Computed values

Task: estimate the r²SCAN result for Mn₄Pd₃Pt in P4/mmm, #123 (remark: not the ground state).
Answer: cell volume per atom 15.0 Å³/atom

Q: What does HSE give for ScTiIr in P6̄2m, #189?
A: The cell volume per atom is 18.1 Å³/atom.

Q: What does GGA-PBEsol give for RbKAgNbO4 in I-4?
A: The ΔHf is -1.83 eV atom⁻¹.

Task: estimate the r²SCAN result for B₃AlP₃As in Amm2, #38 (3 GPa).
Answer: lowest zone-center optical phonon frequency (negative if imaginary) 74.78 cm-1